DFT results

- copper dialuminide (CuAl$_{2}$) [I4/mcm], Ru_Cu + N_i defect complex, θ-type cell of 96 sites, r = 5.71 Å, zero common host neighbours, 4 Al around N: r²SCAN relaxation volume difference ΔΩ$_{rel}$ (pair minus sum of isolated defects) 0.3 Å³, largest displacement among the host lattice atoms 0.18 Å, net Bader charge of ruthenium -3.91 e, nearest Ru–Cu separation 2.50 Å, displacement of Ru from the ideal lattice site 0.03 Å, net Bader charge of nitrogen -2.42 e